crystal & space group & case & method & remark & result \\
\hline
LaZrAs & #129 & (001) face, 8.2 Å slab & HSE & - & density of states within about 0.2 eV of the Fermi energy 0.898 states/eV per atom \\
MnFeB$_2$ & #38 & neutral manganese-on-iron antisite ($\mathrm{Mn_{Fe}}$), supercell size: 24 atoms & r²SCAN & - & average nearest-neighbor outward relaxation at the defect site -0.006 Å; largest atomic shift in the host crystal 0.022 Å \\
Hf$_4$GaSnN$_2$ & #187 & zirconium incorporated on the hafnium sublattice ($\mathrm{Zr_{Hf}}$) (site 2 of 2), substituted fraction x = 1/16 & r2SCAN+SOC & doubtful & density of states within about 0.4 eV of the Fermi energy 0.343 states/eV per atom \\
Nb$_3$Se$_4$ & #176 & phosphorus incorporated on the selenium sublattice ($\mathrm{P_{Se}}$) (6-fold site), substituted fraction x = 1/24 & HSE & - & density of states within about 0.4 eV of the Fermi energy 0.307 states/eV per atom \\
RuAg$_2$O$_5$ & #107 & - & r2SCAN+D3(BJ) & - & lattice parameter a 6.011 Å; unit-cell parameter c 6.446 Å; D$_{calc}$ 5.658 g/cm3; mean NN distance 1.892 Å; average nearest-neighbor distance around Ag (CN = 4) 2.160 Å \\
GaAl$_4$PAs$_4$ & #44 & (100) face, 6.0 Å slab & HSE12s+SOC & - & conduction band minimum below the vacuum level 4.93 eV \\
Nb$_6$WMo$_5$ & #71 & (001) face, 6.8 Å slab & BEEF-vdW & - & vacuum work function 4.72 eV \\
Mg$_2$CdHgSe$_4$ & #121 & gold incorporated on the mercury sublattice ($\mathrm{Au_{Hg}}$), substituted fraction x = 1/4 & r²SCAN & doubtful & total spin moment per cell 0.333 Bohr magnetons; largest atomic spin magnetic moment 0.087 Bohr magnetons \\